DFT results

## tetragonal Cd2PF (space group #141), (001) surface
r2SCAN+rVV10 results
work function: 4.7 eV

## cubic ZnCo6Ta (space group #225), (110) surface
r²SCAN results
work function: 4.6 eV